clean (111) surface of copper, reaction C2H5O* + H2O → EtOH + OH* at a full inhibitor layer of ethanol (bound by EtOH → C2H5O* + ½ H2; 4.7 per nm²), lateral cell area 1.48 nm², under 10 Pa of gas; transition-state theory on rev-vdW-DF2//r2SCAN+rVV10 (remark: r2SCAN+rVV10 missed its lab check on layers' densities and losses); log10(k_rev/s⁻¹) at 250 °C 11.4; Ea,des of the gaseous product at 250 °C (Arrhenius) 0.62 eV; 250 °C desorption rate constant of the gaseous product, as log10(k/s⁻¹) 11.1; log10 of the reactive sticking probability at 250 °C -2.7
bare TiN(100), reaction MoOF4 → MoOF3* + F* at a full inhibitor layer of acetylacetone (enol) (bound by Hacac → C5H7O2* + ½ H2; 3.4 per nm²), 1.78 nm² cell, gas at 10 Pa; transition-state theory on r2SCAN+rVV10 (remark: not checked against measurements; each molecule is taken to wait as the bound ion; with estimated vibrations); log10(k_rev/s⁻¹) at 400 °C 4.3
clean (110) surface of molybdenum, reaction SiH3(NiPr2) → SiH2(NiPr2)* + H* (SiH3(NiPr2) = (diisopropylamino)silane) at a full inhibitor layer of aniline (bound by aniline → C6H6N* + ½ H2; 2.6 per nm²), lateral cell area 1.54 nm², under 10 Pa of gas; transition-state theory on optB88-vdW//r2SCAN+rVV10 (remark: not checked against measurements; a product has no bond to the surface, and might desorb; other bonds change too; with estimated vibrations); log10(k_rev/s⁻¹) at 250 °C -6.7
clean (0001) surface of cobalt, reaction [C5H7O2]* + HfCl4 → Cl* + [C5H7O2]HfCl3* at a full inhibitor layer of acetylacetone (enol) (bound by Hacac → C5H7O2* + ½ H2; 2.7 per nm²), lateral cell area 1.47 nm², under 10 Pa of gas; transition-state theory on optB88-vdW//r2SCAN+rVV10 (remark: not checked against measurements; from a constrained structure, not a true saddle; with estimated vibrations); log10(k_rev/s⁻¹) at 250 °C 10.3; base-10 logarithm of the per-site forward rate in s⁻¹ at 250 °C, assuming no reverse reaction 4.1
Si0.5Ge0.5(100)-(2×1), with one Cl on each dimer atom, reaction BCl3 → BCl2* + Cl* (with further changes of bonds, opening one of the surface's Si-Ge bonds), 1.22 nm² cell, gas at 10 Pa; transition-state theory on rev-vdW-DF2//r2SCAN+rVV10 (remark: this method missed its lab check on sticking probabilities; one random arrangement of the alloy; other bonds change too); log10(k_rev/s⁻¹) at 250 °C 7.2
hydroxylated (-111) surface of monoclinic ZrO2, with 4.5 bridging OH groups per nm², reaction O-H* + Hf(NMe2)4 → O-Hf(NMe2)3* + HNMe2 (Hf(NMe2)4 = tetrakis(dimethylamido)hafnium) at a full inhibitor layer of acetic acid (bound by AcOH + OH* → C2H3O2* + H2O; 4.5 per nm²), less one molecule per cell,, lateral cell area 1.33 nm², under 10 Pa of gas; transition-state theory on r2SCAN+rVV10 (remark: not checked against measurements; from a constrained structure, not a true saddle; with estimated vibrations); log10(k_rev/s⁻¹) at 250 °C 9.7; log10 of the reactive sticking probability at 250 °C -2.0
clean (110) surface of tungsten, reaction Hf(NMe2)4 → C8H23HfN4* + H* (by C-H scission; Hf(NMe2)4 = tetrakis(dimethylamido)hafnium) at a full inhibitor layer of CF3COOH (bound by CF3COOH → C2OF3* + O* + ½ H2; 3.4 per nm²), less one molecule per cell,, lateral cell area 1.48 nm², under 10 Pa of gas; transition-state theory on optB88-vdW//r2SCAN+rVV10 (remark: not checked against measurements; a product has no bond to the surface, and might desorb; with estimated vibrations); log10(k_rev/s⁻¹) at 250 °C 7.0
methylated a-SiO2 (SiOCH model) with 2.8 Si-CH3 and 1.4 OH per nm², reaction O-H* + Ru(PhEt)(Et-chd) → O-Ru(PhEt)(Et-chd·H)* (Ru(PhEt)(Et-chd) = (1-ethyl-1,4-cyclohexadiene)(ethylbenzene)ruthenium) at a full inhibitor layer of acetic acid (bound by AcOH + OH* → C2H3O2* + H2O; 0.7 per nm²), lateral cell area 1.45 nm², under 10 Pa of gas; transition-state theory on rev-vdW-DF2//r2SCAN+rVV10 (remark: not checked against measurements; one patch of a glass that a learned potential made; the slab may have a lower form; with estimated vibrations); log10(k_rev/s⁻¹) at 250 °C 5.6
a-Al2O3 with a surface OH coverage of 7.2 per nm², reaction [C6H13S]* + MoCl5 → Cl* + [C6H13S]MoCl4 at a full inhibitor layer of hexanethiol (bound by HexSH + OH* → C6H13S* + H2O; 4.5 per nm²), less one molecule per cell,, lateral cell area 1.11 nm², under 10 Pa of gas; transition-state theory on rev-vdW-DF2//r2SCAN+rVV10 (remark: not checked against measurements; a higher saddle may lie on the way; from a constrained structure, not a true saddle; in the adsorbed product the ligand only bridges to the surface; one patch of a glass that a learned potential made; the products lie above the transition state; the slab has a lower form; the top may be a constrained point on the way into the layer; with estimated vibrations); log10(k_rev/s⁻¹) at 400 °C 6.4
clean (0001) surface of ruthenium, reaction RuO4 → RuO3* + O*, lateral cell area 1.01 nm², under 10 Pa of gas; transition-state theory on r2SCAN+rVV10 (remark: this method missed its lab check on sticking probabilities; a higher saddle may lie on the way; a lower, reacted state exists; other bonds change too; the path was followed in a higher electronic state); log10(k_rev/s⁻¹) at 250 °C 8.9; log10 of the reactive sticking probability at 250 °C 0.0
a-Ta2O5 with a surface OH coverage of 4.7 per nm², reaction [C2H3O2]* + MoO2Cl2 → Cl* + [C2H3O2]MoO2Cl* at a full inhibitor layer of acetic acid (bound by AcOH + OH* → C2H3O2* + H2O; 3.9 per nm²), lateral cell area 1.27 nm², under 10 Pa of gas; transition-state theory on rev-vdW-DF2//r2SCAN+rVV10 (remark: not checked against measurements; a lower path may exist; from a constrained structure, not a true saddle; in the adsorbed product the ligand only bridges to the surface; one patch of a glass that a learned potential made; the reference layer relaxed to a lower form; the slab has a lower form; the top may be a constrained point on the way into the layer; with estimated vibrations); log10(k_rev/s⁻¹) at 400 °C 12.8
a-HfO2 with a surface OH coverage of 6.7 per nm², reaction O-H* + Si(nPr)(OMe)3 → O-Si(nPr)(OMe)2* + MeOH (Si(nPr)(OMe)3 = trimethoxy(propyl)silane), lateral cell area 1.19 nm², under 10 Pa of gas; transition-state theory on r2SCAN+rVV10 (remark: this method missed its lab check on sticking probabilities; one patch of a glass that a learned potential made; other bonds change too); log10(k_rev/s⁻¹) at 250 °C 3.9
β-phase Si3N4(0001) covered by 6.0 OH and 6.0 NH per nm², reaction O-H* + HfCl4 → O-HfCl3* + HCl, lateral cell area 1.50 nm², under 10 Pa of gas; transition-state theory on r2SCAN+rVV10 (remark: this method missed its lab check on sticking probabilities; a lower path may exist; the slab has a lower form); log10(k_rev/s⁻¹) at 250 °C 8.3; log10 of the reactive sticking probability at 250 °C -6.5
AlN(0001), with NH2 on three in four of the top Al atoms and NH3 on the rest, carrying the product of N-H* + Mo(NtBu)2(NMe2)2 → N-Mo(NtBu)2(NMe2)* + HNMe2, reaction Mo(NtBu)2(NMe2)* + H2 → MoH(NtBu)2* + HNMe2, lateral cell area 1.00 nm², under 10 Pa of gas; transition-state theory on HSE06-D3(BJ)//r2SCAN+rVV10 (remark: not checked against measurements; the polar slab has an unscreened field; the precursor's own reaction is doubtful; the reference surface relaxed to a lower form); log10(k_rev/s⁻¹) at 250 °C -1.5; Ea,des of the gaseous product at 250 °C (Arrhenius) 0.33 eV; 250 °C desorption rate constant of the gaseous product, as log10(k/s⁻¹) 12.8; log10 of the reactive sticking probability at 250 °C -19.0
bare NiSi(010), in the setting Pnma, whose b is the shortest axis, reaction BuSH → SBu* + H* (by S-H scission; BuSH = butanethiol), 1.13 nm² cell, gas at 10 Pa; transition-state theory on rev-vdW-DF2//r2SCAN+rVV10 (remark: this method missed its lab check on sticking probabilities; the slab has a lower form); log10(k_rev/s⁻¹) at 250 °C 3.7; log10 of the reactive sticking probability at 250 °C 0.0
clean C54-TiSi2(001) surface, reaction MoO2Cl2 → MoO2Cl* + Cl* at a full inhibitor layer of acetylacetone (enol) (bound by Hacac → C5H7O2* + H*; 2.6 per nm²), lateral cell area 1.57 nm², under 10 Pa of gas; transition-state theory on r2SCAN+rVV10 (remark: not checked against measurements; from a constrained structure, not a true saddle; other bonds change too; the inhibitors move aside, over an unknown barrier; the slab has a lower form; the top may be a constrained point on the way into the layer; with estimated vibrations); log10(k_rev/s⁻¹) at 400 °C 6.3